DFT results

According to rev-vdW-DF2, ordered GeSe0.25S0.75 (space group Pm) has a formation energy of -0.4 eV per atom. At the DFT-PBE level, a neutral Si vacancy (next to 2 Co, 2 Ni and 6 Si) in CoNi3Si8 (space group Cmmm) (24-atom cell) shows a density of states within about 0.4 eV of the Fermi level of 0.285 states/eV per atom. According to DFT (LDA), a sheet of SnZnSe2 (space group R3m) (1 layer) has a hole mass (harmonic mean over directions) of 0.219 m_e. According to DFT-PBEsol, arsenic incorporated on the carbon sublattice (As_C) (site 2 of 2) in Si2CGe (space group P3m1) (substituted fraction x = 1/8) has a substitution energy of -0.4 eV. At the DFT-r2SCAN level, TiTa7Al2C6 (space group P3m1) shows a density of states within about 0.4 eV of the Fermi level of 0.244 states/eV per atom. According to DFT-PBE, germanium incorporated on the aluminum sublattice (Ge_Al) in In2AlAsSb2 (space group Imm2) (-4.5% (001) epitaxial strain ({001} in tetragonal indexing), dopant fraction 1/5) has a lattice constant a of 4.270 Å, a lattice constant b of 4.308 Å, a lattice constant c of 20.02 Å, a mean distance from the doped site to its 4 nearest neighbours of 2.638 Å and a change in volume per atom of 0.552 %. According to DFT-r2SCAN, boron incorporated on the silicon sublattice (B_Si) (site 1 of 2) in Mg4SnGeSi2N8 (space group P1) (substituted fraction x = 1/4) has a net spin moment of the cell of 1 μB and a largest spin moment on one atom of 0.320 μB. According to DFT-PBEsol, MgCdZn2O4 (space group Amm2) has a lattice constant a of 3.316 Å, a lattice constant b of 7.837 Å, a lattice constant c of 8.249 Å, a density of 5.135 g/cm³, a mean distance to the nearest neighbour of 1.986 Å and a shortest distance between two atoms of 1.962 Å. According to DFT (LDA), Sb2SSeTe (space group R3m) (remark: doubtful: the gap is so narrow that the bands may be inverted) has a hole mass (harmonic mean over directions) of 0.126 m_e. According to DFT-PBE, barium incorporated on the potassium sublattice (Ba_K) in KCaCO3F (space group P-6m2) (substituted fraction x = 1/4) has a lattice constant a of 5.188 Å, a lattice constant c of 4.561 Å, a mean distance from the doped site to its 9 nearest neighbours of 2.781 Å and a change in volume per atom of 2.325 %. At the DFT-PBE level, phosphorus incorporated on the sulfur sublattice (P_S) in ordered Mg0.25Cd0.75S (space group P-43m) (substituted fraction x = 1/16) shows a lattice constant a of 5.875 Å, a mean distance from the doped site to its 4 nearest neighbours of 2.521 Å and a change in volume per atom of 0.260 %. According to DFT-PBE, zinc incorporated on the copper sublattice (Zn_Cu) in LaCu2Si2 (space group I4/mmm) (substituted fraction x = 1/10) has a density of states within about 0.4 eV of the Fermi level of 0.249 states/eV per atom. At the DFT-PBEsol level, MgAl (space group P2/m) shows a shortest distance between two atoms of 2.837 Å. At the DFT-PBE level, ordered Ge0.25Si0.75O2 (space group P3) shows a formation energy of -2.5 eV per atom. At the DFT-PBEsol level, the (11-20) surface of MnVC2 (space group P-6m2) (4.0 Å film) (remark: doubtful) shows a calculated band gap of 0.0 eV. At the optB88-vdW level, a neutral vacancy on the aluminum sublattice (V_Al) (site 6 of 6) in Ti2TaNbAl12 (space group Pmmm) (32-site supercell) shows a density of states within about 0.4 eV of the Fermi level of 0.459 states/eV per atom.